W$_2$Pt$_2$AlCu (#11)
functional: SCAN
density of states within about 0.4 eV of the Fermi level: 0.494 states/eV per atom

Ba$_4$NiBiO$_8$ (#65), [001] axis strained by +4.5%, remaining dimensions unchanged
functional: DFT-r2SCAN
density of states within about 0.4 eV of the Fermi level: 0.184 states/eV per atom
energy relative to the unstrained cell: 16.12 meV/atom
uniaxial stress, positive in tension: 7.159 GPa

La$_2$SbSe (#227), +2.4% biaxial strain parallel to (001)
functional: sX-LDA
density of states within about 0.4 eV of the Fermi level: 0.393 states/eV per atom

Ti4Se7Te (P3m1)
functional: optB88-vdW
density of states within about 0.4 eV of the Fermi level: 0.414 states/eV per atom

gamma-Au$_9$In$_4$, +3% biaxial strain parallel to (001)
functional: WC
density of states within about 0.4 eV of the Fermi level: 0.268 states/eV per atom

NbO$_2$ (niobium dioxide) (#61)
functional: DFT-PBEsol
density of states within about 0.4 eV of the Fermi level: 0.521 states/eV per atom
energy relative to the I41/a structure: 44.93 meV/atom

SrFeN$_2$ (#64), (100) biaxial strain, ε$_∥$ = +2.25%, ε$_⊥$ = 0
functional: DFT-PBEsol
density of states within about 0.4 eV of the Fermi level: 0.638 states/eV per atom
energy relative to the unstrained cell: 9.759 meV/atom
mean in-plane stress, positive in tension: 4.743 GPa

Ni$_3$Sn$_2$Bi (#63)
functional: DFT-PBEsol
density of states within about 0.4 eV of the Fermi level: 0.509 states/eV per atom

Mg3HfTi2Ag6 (Cmmm)
functional: DFT-HSE06
density of states within about 0.4 eV of the Fermi level: 0.446 states/eV per atom
spin polarisation near the Fermi level: 6.45 %
largest spin moment on one atom: 1.256 μB

Ti$_2$TaNbCo$_{12}$ (#123), [100] axis strained uniaxially by +0.8%
functional: DFT-PBEsol
density of states within about 0.4 eV of the Fermi level: 1.259 states/eV per atom
energy relative to the unstrained cell: 0.464 meV/atom
uniaxial stress, positive in tension: 1.788 GPa

Bi$_8$O$_8$Te$_3$S (#123), shear strain of +4.5% between the [110] and [001] directions
functional: SCAN
density of states within about 0.4 eV of the Fermi level: 0.033 states/eV per atom

Ni12In2AlGa (I4/mmm)
functional: DFT-r2SCAN
density of states within about 0.4 eV of the Fermi level: 0.701 states/eV per atom
spin polarisation near the Fermi level: -48.71 %
largest spin moment on one atom: 0.436 μB

InCuO (#11), at p = 3 GPa
functional: DFT-r2SCAN
density of states within about 0.4 eV of the Fermi level: 0.138 states/eV per atom

TaWFe$_4$ (#164)
functional: GAM
density of states within about 0.4 eV of the Fermi level: 0.947 states/eV per atom
spin polarisation near the Fermi level: 5.63 %
largest spin moment on one atom: 2.641 μB

SnSi$_2$ (#53), [010] axis strained uniaxially by +1%
functional: DFT-HSE06
density of states within about 0.4 eV of the Fermi level: 0.083 states/eV per atom

Pd$_3$Pt$_9$Al$_4$ (#38)
functional: rSCAN
density of states within about 0.4 eV of the Fermi level: 0.548 states/eV per atom

Pd$_8$SbP$_2$ (#12), +0.75% biaxial strain parallel to (100)
functional: DFT (LDA)
density of states within about 0.4 eV of the Fermi level: 0.406 states/eV per atom

Fe3Co2PdNi6 (Pmm2)
functional: TM
density of states within about 0.4 eV of the Fermi level: 0.707 states/eV per atom
spin polarisation near the Fermi level: -54.18 %
largest spin moment on one atom: 2.945 μB

ordered AlP$_{0.5}$As$_{0.5}$ (#164)
functional: DFT-r2SCAN
density of states within about 0.4 eV of the Fermi level: 0.163 states/eV per atom

Co$_5$Al$_6$ (#71)
functional: DFT-HSE06
density of states within about 0.4 eV of the Fermi level: 0.251 states/eV per atom

TiNiSi-type TiPtGe
functional: DFT-PBEsol
remark: doubtful: the average over energy may be far from the value at the Fermi level itself, and can even change the other way
density of states within about 0.4 eV of the Fermi level: 0.463 states/eV per atom

HfZrSe$_2$Te$_2$ (#164)
functional: r2SCAN+D3(BJ)
density of states within about 0.4 eV of the Fermi level: 0.167 states/eV per atom

manganese gold nitride (Mn₃AuN) (P4̄m2, tetragonal), +1.5% biaxial strain in the (110) plane
functional: DFT-PBEsol
density of states within about 0.4 eV of the Fermi level: 0.920 states/eV per atom
largest spin moment on one atom: 2.990 μB
energy relative to the unstrained cell: 3.941 meV/atom
mean in-plane stress, positive in tension: 3.788 GPa

Ir$_4$Mn (#12), at p = 8 GPa
functional: DFT-PBEsol
density of states within about 0.4 eV of the Fermi level: 0.923 states/eV per atom
largest spin moment on one atom: 2.059 μB

ordered Sn$_{3.5}$Si$_{2.5}$C (#160)
functional: BEEF-vdW
density of states within about 0.4 eV of the Fermi level: 0.173 states/eV per atom

C4H9As7 (P21/m)
functional: rVV10
density of states within about 0.4 eV of the Fermi level: 0.146 states/eV per atom

LaScAl$_4$ (#51)
functional: DFT-PBEsol
density of states within about 0.4 eV of the Fermi level: 0.567 states/eV per atom

Fe$_{12}$NiPd$_3$ (#221), using the Fe$_{12}$Co$_3$Ni cell parameters
functional: DFT-HSE06
density of states within about 0.4 eV of the Fermi level: 0.383 states/eV per atom
spin polarisation near the Fermi level: -37.72 %
largest spin moment on one atom: 3.317 μB

Fe$_2$As$_2$O$_7$ (#14), using the Fe$_2$P$_2$O$_7$ cell parameters
functional: DFT (LDA)
density of states within about 0.4 eV of the Fermi level: 0.595 states/eV per atom
spin polarisation near the Fermi level: -97.53 %
largest spin moment on one atom: 3.466 μB

BaMg$_6$Ag$_4$ (#187), shear strain of +6.75% between the [11-20] and [0001] directions
functional: r2SCAN+D4
density of states within about 0.4 eV of the Fermi level: 0.503 states/eV per atom

Ti$_3$Ru$_3$IrPt$_2$Sn$_3$ (#44)
functional: HSEsol
remark: doubtful: the average over energy may be far from the value at the Fermi level itself, and can even change the other way
density of states within about 0.4 eV of the Fermi level: 0.218 states/eV per atom

TiNbRh6In4 (Fmmm)
functional: DFT-HSE06
density of states within about 0.4 eV of the Fermi level: 0.437 states/eV per atom